PtAl4Si (space group R-3m), neutral Si interstitial, 24-atom cell, from the pure elements / HSE06 (remark: doubtful: it includes the strain energy of another functional's geometry) / formation energy E_f 1.68 eV
Sc8Ge3BiTe4 (space group R-3m), neutral Ge-on-Te antisite (site 2 of 2), 32-atom cell / PBEsol / density of states N(E) averaged over approximately E_F ± 0.4 eV 0.275 states/eV per atom
Hf3Cu4Si2 (space group P-62m) / SOGGA11 / density of states N(E) averaged over approximately E_F ± 0.4 eV 0.330 states/eV per atom
monoclinic GeHf2O8Ti (space group P2/m), neutral F interstitial defect (F_i), 24-atom cell, from the pure elements / SevenNet-0 (machine-learned potential) / formation energy E_f 0.74 eV
Ti2FeCoSb2 (space group R3m) / PBEsol / magnetic moment per atom 0.15 μB/atom
(110) cubic AlMgPdPt surface (space group F-43m), 13.1 Å film / r²SCAN / vacuum work function 4.48 eV
(100) monoclinic Al2InPd8 surface (space group C2/m), 19.3 Å film / r²SCAN / density of states N(E) averaged over approximately E_F ± 0.2 eV 0.388 states/eV per atom
LuCd, (110) film, about 13 Å thick, with In for the outermost Cd / r²SCAN / density of states N(E) averaged over approximately E_F ± 0.2 eV 0.797 states/eV per atom